First-principles data

TM run on Sn2Si5 [P1], point defect B(Si) (site 10 of 10), 1 in 20 (remark: doubtful: it includes the strain energy of another functional's geometry) finished: ΔE_sub = 0.44 eV
DFT-HSE06 run on MgHgZnSe3 [P3m1], point defect In(Hg), 1 in 4 (remark: doubtful: it includes the strain energy of another functional's geometry) finished: ΔE_sub = 0.25 eV